Calculated properties

HSE predicts that monoclinic Al2 Ge1 Ni5 [C2/m] has a density of states within about 0.4 eV of the Fermi level of 0.336 states/eV per atom. r²SCAN predicts that a Rb-on-Ba substitution (RbBa) (next to 6 Ba, 3 Pt and 4 Si) in orthorhombic Ba2 Pt1 Si1 [Amm2] (1 of 16 replaced) has a density of states within about 0.4 eV of the Fermi level of 0.541 states/eV per atom. HSE predicts that Sr2Pt2Sn [P-1] has a density of states within about 0.4 eV of the Fermi level of 0.391 states/eV per atom. OFR2 predicts that Rh2SnPb3 [Fmm2] has a density of states within about 0.4 eV of the Fermi level of 0.538 states/eV per atom. DFT-LDA predicts that orthorhombic Pd1 Pt1 Ti2 [Cmmm] has a density of states within about 0.4 eV of the Fermi level of 1.107 states/eV per atom. r²SCAN+rVV10 predicts that a Fe-on-Pt substitution (FePt) in fluorite-type platinum dialuminide [Fm3̄m] (1 of 16 replaced) has a density of states within about 0.4 eV of the Fermi level of 0.387 states/eV per atom, a spin polarisation near the Fermi level of -4.06 % and a largest spin moment on one atom of 2.063 μB. HSE predicts that Ag substituting for Ru in Ta2RuCo5 [Cmmm] (1 in 4) has a density of states within about 0.4 eV of the Fermi level of 0.363 states/eV per atom. r²SCAN+rVV10 predicts that orthorhombic Ag1 Fe2 S3 [Cmce] has a density of states within about 0.4 eV of the Fermi level of 0.708 states/eV per atom. HSE predicts that a neutral vacant C site (VC) (next to 6 Zr) in trigonal C2 Ga2 Nb1 Zr3 [P3m1] (32-atom host supercell) has a density of states within about 0.4 eV of the Fermi level of 0.311 states/eV per atom. HSE gives Au3AgSn2 [Cmcm] a density of states within about 0.4 eV of the Fermi level of 0.324 states/eV per atom. HISS gives triclinic S3 Ta1 Te1 W1 [P1] a density of states within about 0.4 eV of the Fermi level of 0.316 states/eV per atom. HSE gives Zr2S [P-3m1] a density of states within about 0.4 eV of the Fermi level of 0.335 states/eV per atom. rev-vdW-DF2 predicts that trigonal Al6 Ir1 Si2 [P31m] has a density of states within about 0.4 eV of the Fermi level of 0.238 states/eV per atom. r²SCAN gives a Pt-on-Ni substitution (PtNi) in tetragonal Co1 Cu5 Ni1 [I4mm] (1 of 5 replaced) a density of states within about 0.4 eV of the Fermi level of 0.515 states/eV per atom, a spin polarisation near the Fermi level of -42.50 %, a net spin moment of the cell of 11.76 μB and a largest spin moment on one atom of 2.021 μB. r²SCAN gives a Fe-on-Ru substitution (FeRu) (site 3 of 3) in monoclinic Mg1 Ru5 Y6 [C2/m] (1 of 10 replaced) (remark: doubtful) a density of states within about 0.4 eV of the Fermi level of 0.555 states/eV per atom and a spin polarisation near the Fermi level of -8.07 %. HSE predicts that a neutral vacant Mo site (VMo) (3-fold site) in trigonal Al1 C2 Mo1 Nb2 [P3m1] (48-atom host supercell) has a density of states within about 0.4 eV of the Fermi level of 0.308 states/eV per atom. rVV10 predicts that a Rh-on-Te substitution (RhTe) in hexagonal gallium monotelluride [P6₃/mmc] (1 of 16 replaced) has a density of states within about 0.4 eV of the Fermi level of 0.154 states/eV per atom. r²SCAN gives a neutral Y-on-La antisite in La2YPt4Ga3 [C222] (30-atom cell) a density of states within about 0.4 eV of the Fermi level of 0.582 states/eV per atom. GGA-PBEsol gives a neutral N vacancy (next to 4 Hf, 1 Nb and 1 V) in Hf2NbVN4 [Cm] (32-atom cell) a density of states within about 0.4 eV of the Fermi level of 0.347 states/eV per atom. r²SCAN+SOC gives Cd substituting for In in Zr6PdIn [Pm-3] (1 in 4) a density of states within about 0.4 eV of the Fermi level of 1.040 states/eV per atom. r²SCAN predicts that a neutral Ti interstitial in ScZrTi2P2 [I4mm] (30-atom cell) has a density of states within about 0.4 eV of the Fermi level of 0.721 states/eV per atom. GGA-PBEsol gives an I-on-Se substitution (ISe) in tetragonal Ba4 Bi1 Se2 [I4₁/amd] (1 of 8 replaced) a density of states within about 0.4 eV of the Fermi level of 0.695 states/eV per atom. HSE03 predicts that a neutral W-on-Mo antisite (next to 2 Mo, 4 Ta and 2 W) in TaWMo2 [Imm2] (36-atom cell) has a density of states within about 0.4 eV of the Fermi level of 0.383 states/eV per atom. GGA-PBEsol predicts that Hf3AlC [Cmcm] has a density of states within about 0.4 eV of the Fermi level of 0.574 states/eV per atom.